## ZrTiZn10 (C2/m, no. 12)
DFT (LDA) results
theoretical bandgap: 0.0 eV

## InGa2N2As (Imm2, no. 44), ε_biax = -1.5% in the (001) plane
DFT (LDA) results
V/N: 15 Å3/atom

## TiCuAl2 (I-4m2, no. 119)
DFT-r2SCAN results
remark: without LO-TO splitting
maximum zone-center phonon frequency (no LO-TO splitting): 366 cm⁻¹

## CsBrF2 (R-3m), -1.5% biaxial strain in the (0001) plane
AM05 results
elastic strain energy: 1.137 meV/atom
mean in-plane stress (negative in compression): -0.259 GPa

## MgTiGa6 (P4/mmm)
DFT-PBEsol results
C33: 143.7 GPa
C44: 34.00 GPa
Voigt-Reuss-Hill Poisson ratio ν_VRH: 0.307
vL (polycrystal): 4.489 km s⁻¹
polycrystalline transverse sound velocity: 2.370 km s⁻¹
θD from elastic constants: 311.9 K

## FeNi7 (Fm-3m, no. 225), same cell size and shape as FePd7
DFT-PBEsol results
remark: without LO-TO splitting
maximum zone-center phonon frequency (no LO-TO splitting): 113 cm⁻¹

## Sr4CdHgAs4 (Cm, no. 8), ε_biax = +1% in the (001) plane
DD-RSH-CAM+SOC results
theoretical smallest direct gap: 0.858 eV

## Al8P4As3Sb (P3m1), -0.75% uniaxial strain along [11-20]
DFT-HSE06 results
V/N: 22 Å3/atom